Calculated properties

crystal	case	method	intrinsic atomic orbital charge on Ba [e]	intrinsic atomic orbital charge on the 1-hydroxyethane-1,1-diphosphonate ligand [e]	mean intrinsic atomic orbital charge per water ligand [e]	intrinsic atomic orbital charge on the most positive H [e]
aqueous [Ba(C2H6O7P2)(H2O)7]	tricapped trigonal prismatic, singlet, ligand bound by 2 phosphoryl O, protonated at alcohol O and phosphoryl O ×2; ligand, in any protonation state: 1-hydroxyethane-1,1-diphosphonate	ωB97M-V/SMD//B3LYP-D4 with no outer waters	1.81	-1.75	-0.01	0.430